First-principles data

## V (vanadium metal) (Pm-3n, cubic), neutral vanadium vacancy (12-fold site), 32-atom cell, from the pure elements
PBEsol results
E_f: 2.6 eV

## AuInSb (F-43m, cubic), neutral Sb-on-Au antisite defect, 48-atom cell, from the pure elements
r2SCAN results
remark: doubtful
E_f: 0.9 eV

## RuSn (Pm-3m, cubic), neutral Sn-site vacancy, 32-atom cell, Sn-rich
HSE06 results
remark: doubtful: it includes the strain energy of another functional's geometry
E_f: 1.3 eV

## Al3N2P (Cm, monoclinic), neutral N-site vacancy (site 1 of 4), 36-atom cell, from the pure elements
LDA results
E_f: 4.4 eV

## Rb2Po3 (Cc, monoclinic), neutral Rb-site vacancy (site 2 of 2), 30-atom cell, Rb-rich
r2SCAN results
E_f: 2.8 eV

## Fe8Ga (I4/mmm, tetragonal), neutral Ga-on-Fe antisite defect (14-fold site), 27-atom cell, Ga-rich
HSE06 results
remark: doubtful: it includes the strain energy of another functional's geometry
E_f: -0.1 eV

## Ru2BiO6 (P-31m, trigonal), neutral O-site vacancy, 27-atom cell, from the pure elements
r2SCAN results
E_f: 2.7 eV

## MgAuP (P3m1, trigonal), neutral P-site vacancy (7-fold site), 24-atom cell, from the pure elements
HSE06 results
remark: doubtful: it includes the strain energy of another functional's geometry
E_f: 2.0 eV

## SrRh4Si3 (P4/mmm), neutral Sr interstitial, 32-atom cell, from the pure elements
r2SCAN results
remark: doubtful
E_f: 4.9 eV

## Al6AsSb5 (Cm, monoclinic), neutral Sb-site vacancy (site 3 of 5), 48-atom cell, from the pure elements
PBEsol results
remark: doubtful: it relaxed to a cell whose proportions differ from the given one's by over 8%
E_f: 3.3 eV

## Al6BP7 (R3m, rhombohedral), neutral Al-site vacancy (site 2 of 6), 42-atom cell, from the pure elements
PBEsol results
E_f: 4.7 eV

## HfZrNi4 (F-43m), neutral Ni vacancy, 24-atom cell, from the pure elements
rev-vdW-DF2 results
remark: doubtful: it includes the strain energy of another functional's geometry
E_f: 2.5 eV

## BaCa3Al8 (Cm, monoclinic), neutral native Ca interstitial, 36-atom cell, from the pure elements
PBEsol results
E_f: 3.6 eV

## Sr2PtZn3Ga4 (P-4m2), neutral Ga vacancy (site 3 of 3), 30-atom cell, from the pure elements
BEEF-vdW results
remark: doubtful: it includes the strain energy of another functional's geometry
E_f: 0.8 eV

## Ti5TaSb2 (P-4m2, tetragonal), neutral Sb-site vacancy, 32-atom cell, from the pure elements
r²SCAN+SOC results
remark: doubtful: it includes the strain energy of another functional's geometry
E_f: 4.5 eV

## B2 CaPd, neutral interstitial O atom, 32-atom cell, Ca-rich
HSE06 results
remark: doubtful: it includes the strain energy of another functional's geometry
E_f: -3.5 eV

## K3AlO3 (C2/m, monoclinic), neutral Al-site vacancy, 28-atom cell, from the pure elements
r²SCAN+rVV10 results
E_f: 11.1 eV

## Ti2Ru (P4/mmm), neutral Ru vacancy, 24-atom cell, Ti-rich
r2SCAN results
E_f: 1.4 eV

## HgZn3Te4 (Pm), neutral Zn vacancy (site 2 of 3), 32-atom cell, from the pure elements
MACE-MPA-0 (machine-learned potential) results
E_f: 1.6 eV

## MgAu2O4 (C2/c), neutral Au vacancy, 28-atom cell, from the pure elements
HSE06 results
E_f: 3.5 eV

## TiMoN2 (P63/mmc), neutral Ti-on-Mo antisite, 32-atom cell, from the pure elements
MACE-MPA-0 (machine-learned potential) results
E_f: -2.1 eV

## W3VS6Se2 (Imm2), neutral S-on-Se antisite, 24-atom cell, from the pure elements
rVV10 results
E_f: -0.7 eV

## Ti6IrGe2 (P-62m), neutral Ti vacancy (13-fold site), 27-atom cell, from the pure elements
PBEsol results
E_f: 3.0 eV

## Sn2S3Te, neutral S-site vacancy (site 1 of 2) in a sheet, 36-atom cell, from the pure elements
PET-OMat-S (machine-learned potential) results
E_f: 1.2 eV